Simulation summary

At the DFT (r2SCAN) level, rhombohedral intermetallic Ba2Cu15Zn2 (No. 166) shows an intraband plasma frequency of 3.89 eV, a root mean square (RMS) electron velocity on the Fermi surface of 5.08 ×10⁵ m/s, a ρ0λ product of 17.9 ×10⁻¹⁶ Ω m², a lowest plasma frequency ωp of 3.51 eV, a maximum Drude plasma frequency of 4.57 eV and a resistivity × MFP along the best axis of 13.4 ×10⁻¹⁶ Ω m². According to DFT (r2SCAN), tetragonal SrNiAgGe (strontium nickel silver germanide) (No. 129) has an intraband plasma frequency of 4.56 eV, a root mean square (RMS) electron velocity on the Fermi surface of 5.05 ×10⁵ m/s, a ρ0λ product of 13.0 ×10⁻¹⁶ Ω m², a lowest plasma frequency ωp of 3.24 eV, a maximum Drude plasma frequency of 5.09 eV and a resistivity × MFP along the best axis of 10.7 ×10⁻¹⁶ Ω m².